HSE06 hybrid DFT predicts that Si on Hf's site near the interface of monoclinic HfO2(001) on amorphous SiO2 (interface 1 + 1.3 Å into m-HfO2, 7 oxygen neighbours) (remark: one site in one model) has a total spin moment in charge state 0 of 0.00 μ_B, a distance from the Si atom to its nearest bonded neighbor, O, in the 0 charge state of 1.661 Å and an IAO charge of the Si atom, charge state 0 of 1.69 e.
HSE06 hybrid DFT gives P on In's site near the interface of pseudomorphic In0.5Ga0.5As on InP(001) (3.8 Å into the InP from interface 1, at a site bonded to 4 P) (remark: one site in one model) a total spin moment in charge state -1 of 1 μ_B, a minimum bond length at the P atom (P–P bond), charge state -1 of 2.281 Å, an IAO charge of the P atom, charge state -1 of 0.01 e and a highest Hirshfeld atomic spin density, on P, q = -1 of 0.30 μ_B.
HSE06 hybrid DFT predicts that As on Si's site with added H near the interface of SiO2 on Si0.75Ge0.25(001) strained to Si (3.5 angstroms inside the Si0.75Ge0.25 from interface 1) (remark: one site in one model; the passivant doesn't stay bonded at the defect; its depth differs with its charge) has a total spin moment in charge state 0 of 0.00 μ_B.
HSE06 hybrid DFT gives interstitial H near the interface of SiO2 on 4H-SiC(1-100) (1.8 Å into the amorphous SiO2 from interface 2, bonded to 1 O at charge +1, bonded to 1 C at charge -1) (remark: one site in one model; its depth differs with its charge) a total spin moment in charge state -1 of 0.00 μ_B, a distance from the H atom to its nearest bonded neighbor, C, in the -1 charge state of 1.102 Å and an IAO charge of the H atom, charge state -1 of 0.23 e.
HSE06 hybrid DFT gives arsenic on the gallium site near the interface of Al2O3 on cation-terminated In0.5Ga0.5As(001) (9.3 Å into the In0.5Ga0.5As from interface 2, the lower cation-terminated (001) face of In0.5Ga0.5As against Al2O3, at a site bonded to 4 As) (remark: one site in one model) a total spin moment in charge state 0 of 0.00 μ_B, a minimum bond length at the As atom (As–As bond), charge state 0 of 2.573 Å and an IAO charge of the As atom, charge state 0 of 0.21 e.
HSE06 hybrid DFT predicts that N on O's site near the interface of amorphous HfO2 on amorphous InGa3Zn2O8 (1.5 Å into the amorphous InGa3Zn2O8 from interface 1, at a site bonded to 2 Ga + 1 Hf) (remark: one site in one model) has a total spin moment in charge state -1 of 0.00 μ_B, a distance from the N atom to its nearest bonded neighbor, Ga, in the -1 charge state of 1.854 Å and an IAO charge of the N atom, charge state -1 of -1.07 e.
HSE06-D3(BJ) on r2SCAN+rVV10 geometries predicts that one Br atom on free-standing monolayer 1H-WS2 with two S vacancies, one in each face and as close as they can be (at the transition state for passing through) (remark: bonds of the sheet break open; new bonds form within the sheet; an electronic state is unsure) has a total spin magnetic moment of 1 μ_B and a computed band gap at Γ for a periodic sheet of 79 atoms of 0.91 eV.
HSE06 hybrid DFT predicts that V_O near an interface of ZrO2/SiO2/Si(001) (a-ZrO2 region, 2.8 Å from interface 3 (second interface of SiO2 with ZrO2), 4-fold coordinated to Zr) (remark: one site in one model; the defect moves or rebonds away from this site) has a total spin moment in charge state +2 of 0.00 μ_B and a shortest Zr-Zr distance across the vacancy in charge state +2 of 3.37 Å.
HSE06+D3(BJ) predicts that an O vacancy with 2 N in place of 2 O beside it near the interface of amorphous Al2O3 on monolayer MoS2 (1.5 Å into the amorphous Al2O3 from interface 1) (remark: one site in one model) has a total spin moment in charge state +2 of 0.00 μ_B.
HSE06 hybrid DFT predicts that near-interfacial V_O defect with one S atom added, a-SiO2 on a-InGaZnO4 (within non-crystalline SiO2, 5.6 Å from interface no. 1) (remark: one site in one model) has a total spin moment in charge state +2 of 0.00 μ_B, a distance from the S atom to its nearest bonded neighbor, O, in the +2 charge state of 1.780 Å and an IAO charge of the S atom, charge state +2 of 0.15 e.
HSE06 hybrid DFT predicts that a gallium dangling bond bonded to three N with Mg substituted for the gallium atom, near the interface of SiO2 on the polar faces of GaN (0.6 Å inside GaN from interface 1, SiO2/GaN on the (0001) Ga face) (remark: one site in one model) has a total spin moment in charge state 0 of 0.00 μ_B, a distance from the Mg atom to its nearest bonded neighbor, N, in the 0 charge state of 1.990 Å and an IAO charge of the Mg atom, charge state 0 of 1.64 e.
HSE06 hybrid DFT gives a near-interface Ge dangling bond (back-bonds to 2 Ge, 1 O) with its Ge replaced by Sb, HfO2 on Ge(001) (distance from interface 2 0.3 Å, within Ge, underside (001) face adjoining HfO2) (remark: one site in one model) a total spin moment in charge state -2 of 0.00 μ_B, a distance from the Sb atom to its nearest bonded neighbor, Ge, in the -2 charge state of 2.581 Å and an IAO charge of the Sb atom, charge state -2 of -0.01 e.
HSE06-D3(BJ) on r2SCAN+rVV10 geometries predicts that one S atom on free-standing monolayer 1H-MoS2 with two S vacancies, one in each face and as close as they can be (at the transition state for passing through) (remark: bonds of the sheet break open; changing places with one of the sheet's atoms may be far easier) has a total spin magnetic moment of 2 μ_B and a computed band gap at Γ for a periodic sheet of 79 atoms of 1.52 eV.
HSE06 hybrid DFT predicts that a Ga vacancy with added 2 H near the interface of Al2O3 on GaN(0001) (3.4 Å into the GaN from interface 1, the Ga face, (0001), of GaN against Al2O3) (remark: one site in one model) has a total spin moment in charge state -1 of 0.00 μ_B.
HSE06 hybrid DFT gives interstitial H near the interface of Al2SiO5 on GaN(0001) (1.8 Å into the GaN from interface 1, the Ga face, (0001), of GaN against Al2SiO5, bonded to 1 N at charge +1, bonded to 1 Ga at charge -1) (remark: one site in one model) a total spin moment in charge state +1 of 0.00 μ_B, a distance from the H atom to its nearest bonded neighbor, N, in the +1 charge state of 1.009 Å and an IAO charge of the H atom, charge state +1 of 0.27 e.
r2SCAN+rVV10 gives one Ar atom on free-standing graphene with a divacancy whose 4 rim atoms each carry one H (in its physisorption well) a total spin magnetic moment of 0.00 μ_B.
HSE06+D3(BJ) gives a W vacancy (V_W) close to the interface between amorphous HfO2 and the underlying monolayer WS2 (3.1 Å into monolayer WS2 from interface 2, site bonded to 6 S) (remark: one site in one model; the carrier is trapped on other atoms nearby) a total spin moment in charge state -1 of 1 μ_B, a shortest S-S distance across the vacancy in charge state -1 of 3.05 Å and a highest Hirshfeld atomic spin density, on W, q = -1 of 0.28 μ_B.
HSE06 hybrid DFT predicts that Si substituting for Hf near the interface of orthorhombic-phase Hf0.5Zr0.5O2(100) on amorphous SiO2 (o-Hf0.5Zr0.5O2, d = 6.3 Å from interface 1, 7 O neighbours) (remark: one site in one model) has a total spin moment in charge state -1 of 1 μ_B, a distance from the Si atom to its nearest bonded neighbor, O, in the -1 charge state of 1.666 Å, an IAO charge of the Si atom, charge state -1 of 1.26 e and a highest Hirshfeld atomic spin density, on Si, q = -1 of 0.55 μ_B.
HSE06 hybrid DFT predicts that a near-interface Ge dangling bond (three O neighbours) with an extra H, GeO2 on Ge(111) (within non-crystalline GeO2, 5.9 Å from interface no. 2) (remark: one site in one model) has a total spin moment in charge state 0 of 0.00 μ_B.
HSE06 hybrid DFT predicts that a (V_O + 2F) defect near the interface of Si4O5N2 with the Si(001) substrate (within non-crystalline Si4O5N2, 4.7 Å from interface no. 1) (remark: one site in one model; its depth differs with its charge) has a total spin moment in charge state 0 of 0.00 μ_B.